P6_3mc InN with a substitutional S_N concentration of 8.9×10²⁰ cm⁻³ (2.78% of N sites), non-SOC calculation, ordered array of neutral impurities, host at its undoped r2SCAN lattice constants; r2SCAN (remark: the same calculation in HSE06 missed its lab check); rise of the absorption edge (undoped host with as many electrons in rigid bands): 1.741 eV; optical effective mass (undoped host with as many electrons in rigid bands): 0.426 m_e; unscreened plasma energy (undoped host with as many electrons in rigid bands): 1.70 eV